Computed values

CCHC(C)O* → CCC(C)O* + H* on Mo(321) by rev-vdW-DF2 (remark: not checked against measurements) -> reaction energy (each species adsorbed separately) 0.05 eV
the reaction HCOOH* + Cl* → HCOO* + HCl* on W(110) by rev-vdW-DF2 (remark: not checked against measurements) -> reaction energy (each species adsorbed separately) 1.28 eV